## Hf-Zr-Ni-Au compound HfZrNi₂Au (Cmmm, #65)
DFT (PBEsol) results
mean density of states in a window of roughly ±0.4 eV centred on E_F: 0.651 states/eV per atom
mixing enthalpy with respect to P4/mbm Hf₂Ni₂Au and P4/mbm Zr₂Ni₂Au: 1.167 meV atom⁻¹

## Au-Zn-In compound Au₂Zn₂In (P4/mbm, #127), neutral In vacancy, simulation box of 30 atoms
HSE06 hybrid DFT results
mean density of states in a window of roughly ±0.4 eV centred on E_F: 0.257 states/eV per atom

## InTe (Fm-3m), neutral In vacancy, 32-atom cell
r2SCAN meta-GGA results
mean density of states in a window of roughly ±0.4 eV centred on E_F: 0.415 states/eV per atom

## Ca4Ni (R-3m)
DFT (PBEsol) results
mean density of states in a window of roughly ±0.4 eV centred on E_F: 0.708 states/eV per atom

## vanadium molybdenum carbide VMoC (P3m1, #156)
optB86b-vdW results
mean density of states in a window of roughly ±0.4 eV centred on E_F: 0.505 states/eV per atom

## Co3Si (P63/mmc), W substituting for Si, 1 in 6
HSE06 hybrid DFT results
mean density of states in a window of roughly ±0.4 eV centred on E_F: 0.521 states/eV per atom

## magnesium yttrium aluminum germanide MgYAlGe₂ (P3m1, #156)
r2SCAN+rVV10 results
mean density of states in a window of roughly ±0.4 eV centred on E_F: 0.130 states/eV per atom

## Zr2TiNbN4 (P4mm), O substituting for N (next to 4 Nb, 1 Ti and 1 Zr), 1 in 16
MS-PBEl results
mean density of states in a window of roughly ±0.4 eV centred on E_F: 0.390 states/eV per atom

## TaGe2 (P6222), Ni substituting for Ge (site 2 of 2), 5.56% Ni
r2SCAN meta-GGA results
mean density of states in a window of roughly ±0.4 eV centred on E_F: 0.320 states/eV per atom

## CuInTe₂ (copper indium ditelluride) (R3m, #160), neutral In vacancy, simulation box of 28 atoms
r2SCAN meta-GGA results
mean density of states in a window of roughly ±0.4 eV centred on E_F: 0.360 states/eV per atom

## δ-FeAl₃Si₂ (Pbcn, #60)
DFT (PBEsol) results
mean density of states in a window of roughly ±0.4 eV centred on E_F: 0.264 states/eV per atom

## Hf-Mo-Pt compound Hf₂MoPt (Fm3̄m, #225), Zn substitutional on Pt, sublattice concentration 1/8
vdW-DF3-opt1 results
mean density of states in a window of roughly ±0.4 eV centred on E_F: 0.455 states/eV per atom